{"formula": "3C-carborundum", "sg": "F-43m", "case": "C interstitial, 3C polytype, charge +1, spin 1/2, about D2 symmetry, nucleus: C with 4 Si at 1.86 to 1.89 Å, 5.76 Å from the atom with the most spin, mean of 4 alike", "xc": "DD-PBE0 on HSE06 geometries", "A_iso(¹³C) [MHz]": 3.84, "b(¹³C) (where A∥ = a + 2b) [MHz]": 0.41, "site spin magnetisation (Voronoi-cell integration) [electrons]": 0.004}
{"formula": "cubic diamond (carbon)", "case": "substitutional Cu atom, charge -2, spin 1/2, about Cs symmetry, nucleus: C with 4 C at 1.53 to 1.55 Å, 3.96 Å from the atom with the most spin, mean of 2 alike", "xc": "DD-PBE0 on HSE06 geometries", "A_iso(¹³C) [MHz]": 24.4, "b(¹³C) (where A∥ = a + 2b) [MHz]": 2.81, "site spin magnetisation (Voronoi-cell integration) [electrons]": 0.022}